Simulation summary

At the B3LYP-D4/C-PCM with no outer waters level, [Zn(HO$_{2}$)$_{3}$(H$_{2}$O)$_{2}$]⁻ in aqueous solution (trigonal bipyramidal, singlet, ligand bound by 3 O, protonated at O ×3; ligand, in any protonation state: peroxide) shows a d(Zn–O_ligand) of 2.003 Å, a shortest Zn–OH2 bond length of 2.229 Å and a d$_{max}$(Zn–OH2) of 2.240 Å.